Pd-Ni compound PdNi8 (I4/mmm)
functional: HSE
remark: doubtful: the cell isn't fully relaxed
DOS within ~0.2 eV of E_F: 0.359 states/eV per atom
spin polarisation in the vicinity of the Fermi level: -47.34 %
largest atomic spin magnetic moment: 1.054 μB